Calculations on zinc sulfide (P6222, no. 180) (temperature: 600, bands: hse06, doping: 20) with Boltzmann transport at a constant relaxation time (r2SCAN's bands fitted to HSE06's, with spin-orbit coupling) yield a Seebeck coefficient with 10²⁰ electrons per cm³ at 600 K from the bands alone of -65 μV/K, a conductivity mass with 10²⁰ electrons per cm³ at 600 K of 0.24 mₑ, a complexity factor with 10²⁰ electrons per cm³ at 600 K of 1.0, a peak power factor with electrons at 600 K for 10 fs of 4.8 μW/(cm K²), a peak power factor with electrons at 600 K for 10 fs along the best axis of 4.9 μW/(cm K²) and a ratio of the best axis's peak power factor with electrons at 600 K to the worst axis's at that doping of 1.1. With Boltzmann transport at a constant relaxation time (r2SCAN's bands fitted to HSE06's, with spin-orbit coupling), we obtain for CuZn2AlTe4 (I-42m) (temperature: 600, bands: hse06, doping: 20) a Seebeck coefficient with 10²⁰ electrons per cm³ at 600 K from the bands alone of -168 μV/K, a conductivity mass with 10²⁰ electrons per cm³ at 600 K of 0.28 mₑ, a complexity factor with 10²⁰ electrons per cm³ at 600 K of 4.7, a peak power factor with electrons at 600 K for 10 fs of 67.1 μW/(cm K²), a peak power factor with electrons at 600 K for 10 fs along the best axis of 72.1 μW/(cm K²) and a ratio of the best axis's peak power factor with electrons at 600 K to the worst axis's at that doping of 1.3.